{"compound": "La2Rh3Sn5", "space_group": "Ibam, #72", "system": "(011) slab", "method": "r2SCAN+rVV10", "workfunction [eV]": 3.92}
{"compound": "cotunnite-type SnCl2", "space_group": "Pnma", "method": "r2SCAN+rVV10", "magnetic moment [μ_B/atom]": 0.00}
{"compound": "CdPt2Sr2", "space_group": "Immm, #71", "system": "(001) slab", "method": "DFT (r2SCAN)", "E_surf [J m-2]": 0.72}
{"compound": "Cd7MgO8", "space_group": "P3m1, #156", "system": "(21-30) slab", "method": "DFT (r2SCAN)", "E_surf [J m-2]": 0.99}
{"compound": "OPb2Sr6", "space_group": "P21/c, #14", "method": "r2SCAN+rVV10", "magnetic moment [μ_B/atom]": 0.00}
{"compound": "Nb3Te", "space_group": "P4/nmm, #129", "method": "rev-vdW-DF2", "formation energy per atom [eV/atom]": -0.20}
{"compound": "Cu3O12Sn4Sr", "space_group": "Im-3, #204", "method": "hybrid DFT (HSE06)", "remark": "the magnetic order is undecided", "maximum on-site magnetic moment [μ_B]": 0.75, "magnetic polarization J [T]": 0.15, "E(lowest non-FM order) − E(FM) [meV per magnetic atom]": 0.0}
{"compound": "GeMn5", "space_group": "Cmmm, #65", "method": "DFT (r2SCAN)", "cell volume per atom [Å³ per atom]": 14.8}
{"compound": "ZrCr5P3", "space_group": "P21/m", "system": "(001) surface", "method": "DFT (r2SCAN)", "E_surf [J m-2]": 1.68}
{"compound": "AlGa3N4", "space_group": "Pm, #6", "method": "hybrid DFT (HSE06)", "cell volume per atom [Å³ per atom]": 11.1}
{"compound": "As4Ni8Pd3", "space_group": "Fm-3m, #225", "method": "DFT-PBEsol", "bulk modulus [GPa]": 203}
{"compound": "B5O9Y", "space_group": "P21/c, #14", "method": "DFT (r2SCAN)", "cell volume per atom [Å³ per atom]": 9.2}